* 4H-CSi, substitutional F impurity at the C site adjacent to the Si vacancy, 4H polytype, charge -2, spin 1/2, on the hexagonal site of Si and the quasi-cubic site of C, about C1 symmetry, nucleus: C with 3 Si at 1.78 to 1.79 Å, 3.35 Å from the atom with the most spin: HSE06 ¹³C hyperfine tensor eigenvalue with the smallest absolute value 15.3 MHz, middle principal component of the carbon-13 HFC tensor (ordered by magnitude) 15.5 MHz, ¹³C hyperfine tensor eigenvalue with the largest absolute value 30.8 MHz, core-polarization contribution to the ¹³C isotropic hyperfine coupling constant -5.33 MHz